Within PET-OMat-S (machine-learned potential), the (010) surface of LiTaO3 [Cmcm] (15.0 Å film) is found to have a surface energy σ of 2.69 J m-2.
Within LDA, the Sn_Si defect in GeSiTi [F222] (1/12 substitution) (remark: doubtful: it includes the strain energy of another functional's geometry) is found to have a ΔE_sub of 1.03 eV.
Within PET-OMat-S (machine-learned potential), spinel Al2CdS4 [Fd-3m] is found to have an E_f of -0.96 eV atom⁻¹.
A (11-20)-oriented film of ordered Cd0.5Hg0.5Te (film thickness ~9 Å, {110}-oriented with respect to the parent cubic axes, S in place of the outermost Te) was studied in PBEsol, where its average nearest-neighbour interatomic distance equals 2.593 angstrom, its height difference Δz between the highest and lowest atoms equals 6.531 angstrom and its substituent–host nearest-neighbor distance in the film equals 2.501 angstrom.
GaInNSb [P3m1] was studied in PBEsol (remark: doubtful), where its ⟨v_F⟩ equals 3.924 10⁵ m/s.
Within PBE, the (100) facet of Co3LiNa2O6 [C2/m] (6.3 Å thick film) is found to have an average nearest-neighbour interatomic distance of 1.977 angstrom, a vertical distance between the film's topmost and bottommost nuclei of 4.589 angstrom and a smallest interatomic separation of 1.861 angstrom.
Within LDA (VWN), Al8Co3Cu3Pt2 [Pmm2] is found to have a calculated bandgap energy of 0.00 eV.
Within PBEsol0, the V_Mo (q = 0) defect (next to 6 Te) in ordered MoS0.5Te1.5 [P3m1] (supercell size: 24 atoms) is found to have a calculated largest gap near E_F of 0.891 eV and a calculated highest occupied to lowest unoccupied eigenvalue gap of 0.891 eV.
Within PBE+D3(BJ), a sheet of LiOH [P4/nmm] (3 layers) is found to have a CBM depth below vacuum of 1.04 eV.
Within PBEsol, AgCuNiSn [F-43m] (remark: without LO-TO splitting) is found to have a top zone-centre optical mode of 189 cm^-1.
Within LDA, a 2D form of Ge2Sc2Se5 [P-3m1] (2-layer-thick film) is found to have a CBM depth below vacuum of 5.24 eV.
The (010) facet of Cd2O4Si [Pbam] (14.6 Å thick film) was studied in PBE, where its ionisation energy equals 5.17 eV.